Calculated properties

At the scalar-relativistic r2SCAN level, an isolated pair of neutral N and Sc atoms (lowest electronic state found, spin-unrestricted) (remark: the basis may hold a barely bound electron too tightly) shows an expectation value of the S² operator with the atoms 0.5 Å apart of 1.00. According to HSE06 on r2SCAN geometries, an O atom (bonded to 3 In and 1 Zn; 3.31 Å from the defect) at an O vacancy (charge +2; the missing O was bonded to 2 In and 1 Zn; nearest metals In at 1.9 Å, In at 2.3 Å, Zn at 2.4 Å, Ga at 3.4 Å and Ga at 3.5 Å) in glassy InGaZnO₄ (remark: such values missed their lab check; a learned potential made the glass; includes a lasting rearrangement of the glass) has a C_Q (e²qQ/h) of ¹⁷O of -0.90 MHz.